Calculated properties

When Ru₂TaIn (Fm-3m, cubic) is calculated with r2SCAN, the density is 13.04 g/cm³, the energy above competing phases is -83 meV/atom, the cohesive energy is 6.17 eV/atom and the states at Fermi level is 0.04 per eV per atom.